Computed values

| Compound | Symmetry | System | Theory | Remark | Result |
|---|---|---|---|---|---|
| cubic LuF₃ (lutetium trifluoride) | Pm-3m, #221 | neutral copper in an interstitial position (Cuᵢ), calculated in a cell of 32 atoms | PBEsol+U | doubtful: differences from other cells or methods may come from unequal k-meshes, smearings or other settings | maximum local spin moment 0.581 Bohr magnetons |
| cubic MgRuNiAl intermetallic | F-43m, #216 | - | optB86b-vdW | doubtful: it includes the strain energy of another functional's geometry | formation energy -0.37 eV atom⁻¹ |
| monoclinic Ge₂TeS₂ | Cc, #9 | neutral tellurium-site vacancy (V_Te), 30-atom host supercell, chemical potentials taken from the elemental phases | hybrid DFT (HSE06) | - | defect formation energy 0.93 eV |
| monoclinic La₂NiAgZn intermetallic | P2₁/m, #11 | (010) surface plane, 4.5 Å thick film | hybrid DFT (HSE06) | - | calculated E_gap 0.00 eV |